DFT results

- Ru(CH3C(CH2)CHC(CH2)CH2) on the Ru(10-15) surface: rev-vdW-DF2 shortest Ru(adsorbate)–Ru(surface) bond length 2.48 angstrom, shortest interfacial C–Ru bond, adsorbate C to surface Ru 2.17 angstrom, max. Ru-C bond length (adsorbate) 2.25 angstrom, maximum C-C bond length within the adsorbate 1.52 angstrom
- the aqueous cleavage of the Ge-Te bond of GeH2(OH)-TeGeH3 (a cluster model of GeTe) by HBr, 3 further explicit waters, etchant at 1 mol/L, its parts already together, direct path with no adduct: ωB97M-V/SMD//B3LYP-D4 (remark: this method missed its lab check; the change with temperature is unreliable; the vibrations don't confirm a saddle) ΔG‡ at 80 °C (maximum rise in G from the reactants or any prior minimum) 72.3 kJ mol⁻¹, log10 of the Eyring rate constant per bond (s⁻¹) at 80 °C and 1 M preassociated etchant 2.2